Calculated properties

r2SCAN+SOC run on Sc4HfNi5 (P4/mmm), neutral Sc-on-Hf antisite, 40-atom cell finished: near-Fermi-level density of states (DOS, window half-width ≈ 0.4 eV) = 0.687 states/eV per atom
r2SCAN+SOC run on TiW₃ (No. 225), neutral antisite Ti on the W sublattice (next to 8 W), 32 atoms per supercell finished: near-Fermi-level density of states (DOS, window half-width ≈ 0.4 eV) = 0.898 states/eV per atom
hybrid DFT (HSE06) run on Ag₂AsS₃ (No. 8), substitutional Cl impurity at the S site (next to 2 Ag and 2 As), 1 in every 15 substituted (remark: doubtful: the cell isn't fully relaxed) finished: near-Fermi-level density of states (DOS, window half-width ≈ 0.4 eV) = 0.000 states/eV per atom
MS-B86bl run on PtNi2Cu3Al6 (Fmm2) finished: near-Fermi-level density of states (DOS, window half-width ≈ 0.4 eV) = 0.240 states/eV per atom